Simulation summary

- LuNbO4 (P-4m2, #115), under 12 GPa: DFT (PBEsol) computed band gap 1.24 eV